Simulation summary

rhombohedral Y₈Sb₃AsTe₄ (space group R3̄m) | r2SCAN+rVV10 | average volume per atom: 28.7 Å³ per atom